Simulation summary

With r2SCAN, we obtain for Ru2CoNiAl4 (Cmmm) (-3% biaxial strain in the (001) plane, other dimensions held) a mean nearest-neighbour distance of 2.465 Å, a shortest Al–neighbor distance in the first coordination shell of 2.451 Å and a largest Al–ligand distance in the first coordination shell of 2.945 Å. With r2SCAN, we obtain for a nanosheet of Bi2S3 (+1% biaxial strain in its plane) a mean nearest-neighbour distance of 2.789 Å, a vertical distance between the top and bottom atoms of 6.532 Å, a shortest S–neighbor distance in the first coordination shell of 2.737 Å and a largest S–ligand distance in the first coordination shell of 2.996 Å. Calculations on NaCl-type SrSe (+3% biaxial strain in the (001) plane, other dimensions held) with PBEsol yield a mean nearest-neighbour distance of 3.098 Å, a shortest Sr–neighbor distance in the first coordination shell of 3.098 Å and a largest Sr–ligand distance in the first coordination shell of 3.191 Å. Calculations on Ba2OTe (R-3m) (+1.5% biaxial strain in the (11-20) plane, other dimensions held) with PBE yield a mean nearest-neighbour distance of 3.058 Å, a shortest Te–neighbor distance in the first coordination shell of 3.414 Å and a largest Te–ligand distance in the first coordination shell of 3.437 Å. Calculations on CoPt3AgCd3 (P4mm) (on the lattice of CoNi3AgCd3) with PBE yield a mean nearest-neighbour distance of 2.687 Å and a mean first-shell distance at the Pt site of 2.781 Å. Calculations on PbSnSeTe (P4/mmm) (+3.6% shear strain between [110] and [001]) with PBEsol yield a mean nearest-neighbour distance of 3.100 Å, a shortest Sn–neighbor distance in the first coordination shell of 3.100 Å and a largest Sn–ligand distance in the first coordination shell of 3.116 Å. With r2SCAN, we obtain for RbAlSiO4 (P63) (on the lattice of KAlSiO4) a mean nearest-neighbour distance of 1.826 Å and an average distance from the Rb site to its 9 nearest neighbors of 2.974 Å. Calculations on Ba2ZrRuO6 (C2/m) (on the lattice of Sr2ZrRuO6) with PBE yield a mean nearest-neighbour distance of 2.164 Å and an average distance from the Ba site to its 12 nearest neighbors of 2.864 Å. With PBE, we obtain for Cu3TaS4 (P-43m) (on the lattice of Cu3TaSe4) a mean nearest-neighbour distance of 2.361 Å and an average distance from the S site to its 4 nearest neighbors of 2.405 Å. With PBE, we obtain for Ta2SiGe (Pmmm) (on the lattice of Hf2SiGe) a mean nearest-neighbour distance of 2.731 Å and an average distance from the Ta site to its 4 nearest neighbors of 2.731 Å. With PBE, we obtain for Zn5Se2Te3 (I-4m2) (+3% uniaxial strain along [001], other dimensions held) a mean nearest-neighbour distance of 2.604 Å, a shortest Se–neighbor distance in the first coordination shell of 2.555 Å and a largest Se–ligand distance in the first coordination shell of 2.555 Å. With PBEsol, we obtain for TiSiO4 (P2) (+3% uniaxial strain along [001], other dimensions held) a mean nearest-neighbour distance of 1.675 Å, a shortest O–neighbor distance in the first coordination shell of 1.623 Å and a largest O–ligand distance in the first coordination shell of 1.812 Å. Calculations on Au4SSe (Amm2) with PBE (remark: doubtful) yield a mean nearest-neighbour distance of 2.435 Å, a lattice parameter a of 7.422 Å and a unit-cell parameter c of 8.896 Å. Calculations on GeSc2S2Te2 (R3m) (on the lattice of GeAs2S2Te2) with rev-vdW-DF2 yield a mean nearest-neighbour distance of 2.601 Å and an average distance from the Sc site to its 6 nearest neighbors of 2.942 Å. Calculations on C14 HfFe2 (+2.25% uniaxial strain along [0001], other dimensions held) with PBE yield a mean nearest-neighbour distance of 2.607 Å, a shortest Fe–neighbor distance in the first coordination shell of 2.447 Å and a largest Fe–ligand distance in the first coordination shell of 2.505 Å. With PBE, we obtain for TaNb2C3 (P-3m1) (+1.6% biaxial strain in the (0001) plane, other dimensions held) a mean nearest-neighbour distance of 2.255 Å, a shortest Nb–neighbor distance in the first coordination shell of 2.257 Å and a largest Nb–ligand distance in the first coordination shell of 2.276 Å. With PBEsol, we obtain for CsPbBr2I (P4/mmm) (+1.6% uniaxial strain along [110], other dimensions held) a mean nearest-neighbour distance of 3.238 Å, a shortest I–neighbor distance in the first coordination shell of 3.141 Å and a largest I–ligand distance in the first coordination shell of 3.141 Å. With PBEsol, we obtain for ZrTa3WC5 (Cm) (+1.5% biaxial strain in the (010) plane, other dimensions held) a mean nearest-neighbour distance of 2.213 Å, a shortest C–neighbor distance in the first coordination shell of 2.183 Å and a largest C–ligand distance in the first coordination shell of 2.333 Å. With PBEsol, we obtain for AgCuCd (Imma) (+1.5% uniaxial strain along [001], other dimensions held) a mean nearest-neighbour distance of 2.683 Å, a shortest Ag–neighbor distance in the first coordination shell of 2.603 Å and a largest Ag–ligand distance in the first coordination shell of 3.105 Å. With PBE, we obtain for a nanosheet of SnSe2 (+2.4% biaxial strain in its plane) a mean nearest-neighbour distance of 2.772 Å, a vertical distance between the top and bottom atoms of 3.132 Å, a shortest Sn–neighbor distance in the first coordination shell of 2.772 Å and a largest Sn–ligand distance in the first coordination shell of 2.772 Å. Calculations on Al4As3N (P-43m) (on the lattice of Ga4As3N) with PBEsol yield a mean nearest-neighbour distance of 2.180 Å and a mean first-shell distance at the Al site of 2.022 Å. Calculations on Zn2PbSn (Pm) (on the lattice of Zn2PbBi) with PBE yield a mean nearest-neighbour distance of 2.825 Å and an average distance from the Sn site to its 7 nearest neighbors of 3.112 Å. With PBE, we obtain for MgCdZnO3 (P3m1) (+4.5% uniaxial strain along [0001], other dimensions held) a mean nearest-neighbour distance of 2.062 Å, a shortest Cd–neighbor distance in the first coordination shell of 2.213 Å and a largest Cd–ligand distance in the first coordination shell of 2.295 Å. Calculations on NiBrI (R3m) (+3% biaxial strain in the (0001) plane, other dimensions held) with PBE+D3(BJ) yield a mean nearest-neighbour distance of 2.649 Å, a shortest I–neighbor distance in the first coordination shell of 2.696 Å and a largest I–ligand distance in the first coordination shell of 2.696 Å.